Computed values

Within r2SCAN+rVV10, a surface Si atom (bonded to 3 Si, and to F of the adsorbate; 0.6 Å below the adsorbate-free surface's top heavy atom) beside intact adsorbed CH3F on p(2×2) asymmetric-dimer reconstruction of clean Si(100) (at a coverage of 0.85/nm²) is found to have a minimum Si–Si bond length of 2.35 Å, a longest Si–Si bond length of 2.38 Å and a d(Si–F_ads) of 2.03 Å.